Calculated properties

cubic ruthenium silicide (RuSi) [Pm3̄m], interstitial antimony diffusion by r²SCAN → magnetic moment of Sb at the transition state 0 μ_B, V_rel (saddle point) 39.6 Å3, d_min(Sb-Si) at the TS 2.33 Å, d_min(Sb-Ru) at the TS 2.41 Å